First-principles data

According to r²SCAN, the (001) surface of rock-salt BaO [Fm-3m] (8.2 Å film) has an EA of 0.78 eV. Measurements on BaO (Fm-3m) find an electron affinity of 1 eV.
According to vdW-DF2, the (101) Cs₂SnBr₂I₄ surface [I4/mmm] (20.5 Å thick film) has an EA of 5.28 eV.
At the vdW-DF2 level, the (11-20) surface of Al5P2As3 [R3m] (8.0 Å film) shows an EA of 4.07 eV.
According to GGA-PBEsol, the (100) surface of Ag2Se [P212121] (9.0 Å film) has an EA of 4.30 eV.
At the vdW-DF level, the (001) alpha-cristobalite GeO₂ surface [P4₁2₁2] (10.8 Å thick film) shows an EA of 5.72 eV.
According to r2SCAN+D3(BJ)-ATM, an atomically thin sheet of BiIr₂NbS₈ [Pmn2₁] (1L) (remark: doubtful) has an EA of 5.67 eV.
According to PBE+rVV10L, an atomically thin sheet of ε-GaTe (3L) has an EA of 4.13 eV.
According to GGA-PBE, the (0001) surface of 4H-Ge [P63/mmc] (6.6 Å film, hydrogen-capped) has an EA of 4.10 eV.
According to r²SCAN, an I_Br center in a sheet of Ge₂PBr (1/8 substitution) (remark: doubtful) has an EA of 4.09 eV.
According to GGA-PBEsol, the (100) KAgSb₂S₄ surface [C2] (13.6 Å thick film) has an EA of 3.51 eV.
At the r2SCAN+D3(BJ) level, the (112̄0) ScCu₂GaO₄ surface [P3̄m1] (7.7 Å thick film) shows an EA of 3.06 eV.
According to PBE+D3(BJ), a sheet of CdGeBr6 [R3] (1 layer) has an EA of 5.45 eV.
According to GGA-PBEsol, the (112̄0) alpha-LiAlO₂ surface [R3̄m] (8.5 Å thick film) has an EA of 2.36 eV.
At the r2SCAN+D3(BJ) level, an atomically thin sheet of Hf₃S₅Se [R3] (2L) shows an EA of 5.08 eV.
At the GGA-PBEsol level, the (112̄0) ordered PbSe₀.₅Te₀.₅ surface [R3̄m] (9.0 Å thick film) shows an EA of 3.86 eV.
At the PBE0@PBE level, the (0001) β-Si₃N₄ surface (7.3 Å thick film) shows an EA of 3.12 eV. Experimentally, Si3N4 (amorphous) has an electron affinity of 2 eV.